DFT results

RPBE run on hexagonal Co₃Fe (space group P6̄m2, no. 187) finished: computed energy gap = 0.00 eV
r2SCAN run on orthorhombic HfGeSi₂O₈ (space group P222₁, no. 17) finished: computed energy gap = 4.36 eV
PBE run on orthorhombic PdNi₆ (space group Immm, no. 71) finished: computed energy gap = 0.00 eV
r²SCAN+D4 run on Cd2AsPTe6 (space group Cm), -0.75% uniaxial strain along [010] finished: computed energy gap = 0.21 eV
SCAN run on Nb4C2PS (space group P-6m2), -1.2% biaxial strain in the (0001) plane finished: computed energy gap = 0.00 eV
SCAN run on t-ZrO₂ finished: computed energy gap = 4.57 eV; vs experiment: band gap = 5.8 eV (tetragonal)
LAK run on trigonal K₂TeO₃ (space group P3̄, no. 147), biaxial ε∥ = -4.5%, (0001) plane finished: computed energy gap = 3.86 eV
PW91 run on monoclinic ZrHf₃O₈ (space group Cm, no. 8) finished: computed energy gap = 4.20 eV